DFT results

- CaAg2GaS4(100) slab (I-42m), film thickness 10.2 Å: DFT (LDA) (remark: doubtful: it includes the strain energy of another functional's geometry) surface energy γ 0.57 J/m²
- Ba3In2Ge2(100) slab (Immm), film thickness 11.2 Å: BEEF-vdW N(E) within ~0.2 eV of EF 1.101 states/eV per atom
- SnAt2 (P63mc), free-standing 2D crystal, number of layers: 3: r²SCAN+rVV10 cleavage energy Ecl 0.24 J/m²
- MoRh(110) slab (P4/mmm), film thickness 7.7 Å: DFT-HSE06 N(E) within ~0.2 eV of EF 0.875 states/eV per atom
- Ba2Hg (I4/mmm), point defect Ga_Hg, substituted fraction x = 1/9: DFT-HSE06 substitution energy E_sub 0.32 eV
- Ag5PO4Se (P4/nmm), Sn substituting for P, 1 in 4: DFT-PBEsol calculated HOMO-LUMO energy gap ΔEHL 0.000 eV
- FrZnBi, (11-20) slab, ~9 Å thick, outermost Bi replaced by Sb: DFT-HSE06 EA 2.42 eV
- Mo5S3Se7 (Cm), free-standing 2D crystal, number of layers: 2: HISS+SOC calculated band gap 1.71 eV
- Cd4SSe2Te (R3m), neutral point defect V_Cd (next to 3 S and 1 Se), 32-atom cell, chemical potentials of the pure elements: WC (remark: doubtful: it includes the strain energy of another functional's geometry) energy of formation 3.21 eV
- MoFeIr6 (P4/mmm), point defect Nb_Mo, substituted fraction x = 1/4: DFT-r2SCAN (remark: not the ground state) N(E) within ~0.4 eV of EF 0.669 states/eV per atom, spin polarisation of the electronic states near the Fermi level 16.75 %, total magnetic moment per cell 15.81 μB, maximum spin magnetic moment on a single atom 3.386 μB
- RuCo2Cu (I-4m2): DFT-r2SCAN atomic volume 12.1 Å³/atom
- Fe5Co3B8 (Pm): DFT-HSE06 N(E) within ~0.4 eV of EF 0.235 states/eV per atom, spin polarisation of the electronic states near the Fermi level -24.38 %, maximum spin magnetic moment on a single atom 2.749 μB
- CaRuPtSi2 (I-4m2), neutral Ca interstitial, 25-atom cell: mBEEF N(E) within ~0.4 eV of EF 0.302 states/eV per atom
- HfTiN (P3m1): DFT-PBEsol N(E) within ~0.4 eV of EF 0.764 states/eV per atom
- Mo3RuC2N2 (P-3m1), point defect Mn_Mo (next to 3 C and 3 N), substituted fraction x = 1/12: r²SCAN+SOC N(E) within ~0.4 eV of EF 0.530 states/eV per atom
- IrCo5Ni(100) slab (I4mm), film thickness 6.3 Å: BEEF-vdW N(E) within ~0.2 eV of EF 1.182 states/eV per atom, spin polarisation of the electronic states near the Fermi level -53.98 %, maximum spin magnetic moment on a single atom 1.873 μB
- Hf4Ni2AsP (P-1): DFT-HSE06 ΔEf -0.96 eV per atom
- Ca4GeSe5 (I4): PET-OMAD-S (machine-learned potential) ΔEf -1.67 eV per atom
- WNi3Zn2(110) slab (P4/mmm), film thickness 3.8 Å: vdW-DF-cx (remark: doubtful: it includes the strain energy of another functional's geometry) surface energy γ 2.41 J/m²
- Pd6InBi2(10-10) slab (P-62m), film thickness 19.5 Å: DFT-r2SCAN average nearest-neighbour interatomic distance 2.720 Å, z_max − z_min of the slab's atomic positions 17.64 Å, shortest interatomic distance 2.674 Å
- MgSc2Br6 (C2/m), free-standing 2D crystal, number of layers: 3: DFT-r2SCAN calculated band gap 0.00 eV
- Na5MoNO4 (Cmcm), point defect S_N, substituted fraction x = 1/4: r²SCAN+D3(BJ)-ATM (remark: doubtful: it includes the strain energy of another functional's geometry) substitution energy E_sub -0.33 eV
- Pd4Ge (Cmmm), neutral point defect H_i, supercell size: 30 atoms, chemical potential limit: Ge-rich: OFR2 (remark: doubtful: it includes the strain energy of another functional's geometry) energy of formation -0.20 eV
- CaFeGe2O6 (C2/c): MACE-MPA-0 (machine-learned potential) GH 35.26 GPa, polycrystalline Young's modulus (Hill) 93.97 GPa, νH 0.333, vL (polycrystal) 5.646 km/s, transverse elastic wave velocity in the polycrystal 2.828 km/s, Debye temperature (elastic) 404.8 K